Computed values

| Compound | Space group | Case | Functional | Remark | Result |
|---|---|---|---|---|---|
| Pt2HfScSr | - | (100) film, roughly 9 Å in thickness, outermost Pt sites occupied by Ir | r2SCAN | - | work function 3.26 eV |
| In2Ni4LaCa | Pmm2, No. 25 | neutral lanthanum vacancy, 32-atom supercell, referenced to the pure elements | PBEsol | - | formation energy 3.18 eV |
| PtTa8 | I4/mmm, No. 139 | - | PBEsol | - | volume 17.3 Å³ per atom |
| SnHf2Se6 | C2/m, No. 12 | neutral selenium vacancy (next to 3 Hf), calculated in a cell of 27 atoms | r2SCAN+D3(BJ) | - | computed widest gap near the Fermi level 0.516 eV; computed gap between filled and empty levels 0.000 eV |
| RhWTi2 | - | (110) film, roughly 9 Å in thickness, outermost Ti sites occupied by Cr | HSE06 | - | computed band gap 0.00 eV |
| ZnIrMg | Imma, No. 74 | - | LDA | - | density of states within about 0.4 eV of the Fermi level 0.547 states/eV per atom |
| CaMg5Se6 | C2/m | - | LDA | - | hole mass (harmonic mean over directions) 0.343 m_e |
| CuAuF5 | C2/c | - | rVV10 | - | lattice constant a 6.954 Å; lattice constant b 8.006 Å; lattice constant c 6.940 Å |
| Bi2Te3-type In2Te3 | - | niobium dopant on an indium site, 1 of 14 replaced | r2SCAN | - | density of states within about 0.4 eV of the Fermi level 0.238 states/eV per atom |
| TaCo3 | P63/mmc | (0001) surface, 6.2 Å film | PBEsol | - | density of states within about 0.2 eV of the Fermi level 1.044 states/eV per atom; spin polarisation near the Fermi level -74.76 %; largest spin moment on one atom 1.020 μB |
| Cu2AgNi | R-3m, No. 166 | - | EAM (force field) | without LO-TO splitting | highest zone-center phonon frequency 262 cm⁻¹ |
| Al3Ni2Y | P6/mmm, No. 191 | gallium dopant on an aluminum site (site 1 of 2), 1 of 18 replaced | r2SCAN+rVV10 | - | substitution energy 0.10 eV |
| Sc6SiSe5 | - | (010) film, film thickness ~12 Å, {110}-oriented with respect to the parent cubic axes, Fe in place of the outermost Sc | HSE06 | - | density of states within about 0.2 eV of the Fermi level 0.130 states/eV per atom; spin polarisation near the Fermi level -43.14 %; largest spin moment on one atom 3.021 μB |
| IrRu3 | P6_3/mmc, No. 194 | - | LDA | doubtful: it includes the strain energy of another functional's geometry | formation energy -0.04 eV per atom |
| V2O3(001) | C2/m, No. 12 | 12.9 Å thick layer | CHGNet 0.3.0 (machine-learned potential) | - | surface energy 0.56 J/m² |
| tetragonal InTe | I4/mcm, No. 140 | vanadium dopant on an indium site (4-fold site), 1 of 16 replaced | PBEsol+DMFT | - | largest lasting moment of a d shell in the paramagnet 2.404 μB; largest instantaneous moment of a d shell 2.721 μB |